First-principles data

compound, space group, case, functional, density of states within about 0.2 eV of the Fermi level [states/eV per atom], energy relative to the unstrained cell [meV/atom], "uniaxial stress, positive in tension [GPa]"
Mg4RhPd2Au, R-3m, +1% uniaxial strain along [0001], GGA-PBEsol, 0.423, 0.787, 1.612